{"compound": "the gas-phase ion-pair formation e⁻ + MoOF2 → MoF2⁺ + O⁻ + e⁻", "method": "B2GP-PLYP-D3(BJ)//ωB97X-D3(BJ)", "remark": "not checked against measurements", "thermochemical threshold at 0 K [eV]": 14.32}